First-principles data

1. Sr$_{2}$Au$_{4}$InGa$_{3}$ (P$\bar{4}$m2): r2SCAN meta-GGA N(E$_{F}$) with SOC 0.41 per eV per atom
2. CrI$_{2}$ (Cmc2$_{1}$): r2SCAN+U+rVV10 shifted to the HSE06 gap calculated E$_{onset}$ − E$_{g}$ 0.13 eV, optical absorption edge at 10 μm⁻¹ (direct transitions only) 2.67 eV, 589 nm absorption coefficient due to k-conserving transitions 0.00 per μm, photovoltaic efficiency limit of a 0.5 μm film from direct optical transitions 9.1 %
3. Ba$_{6}$PdPt$_{2}$Au (R3): r2SCAN meta-GGA V/N 40.5 Å³ per atom
4. Ru$_{2}$NbIn (P4/mmm): r2SCAN meta-GGA In 5p orbital occupancy per atom 2.1, centre of gravity of the occupied In 5p states with respect to the Fermi energy -4.18 eV